When V_O near the SiO2/Si3N4 interface (layer: amorphous Si3N4, distance from interface 1: 0.2 Å, bonded atoms: 2 Si) is calculated with HISS (remark: one site in one model; the carrier is trapped on other atoms nearby; the same calculation in HSE06 missed its lab check), the transition level above valence band of amorphous Si3N4 (0/-1) is 3.98 eV.